Sc2In3YN6 (P3m1)
functional: PBEsol
remark: without LO-TO splitting
highest zone-center phonon: 598 cm⁻¹

NaVBr<sub>6</sub> (F-43m)
functional: PBEsol
remark: without LO-TO splitting
highest zone-center phonon: 210 cm⁻¹

C<sub>18</sub>H<sub>12</sub>N<sub>2</sub>O<sub>2</sub> (C2), at 4 GPa
functional: rVV10
remark: without LO-TO splitting
highest zone-center phonon: 3203 cm⁻¹

rock-salt YN (Fm-3m), +1.6% biaxial strain in the (110) plane, other dimensions held
functional: PBEsol
remark: without LO-TO splitting
highest zone-center phonon: 181 cm⁻¹